hybrid DFT (HSE06) gives AuNi₃ (space group Pm3̄m) (lattice fixed to that of AuCu₃) an average DOS within approximately ±0.2 eV of the Fermi level of 0.678 states/eV per atom, a spin polarization ratio near the Fermi energy of -61.70 % and a max. atomic spin moment ms of 0.904 μ_B. SevenNet-l3i5 (machine-learned potential) gives F₄SbTl (space group C2) (remark: doubtful: it relaxed to a cell whose proportions differ from the given one's by over 8%; without LO-TO splitting) a highest phonon wavenumber at q = 0 (without LO–TO splitting) of 490 1/cm.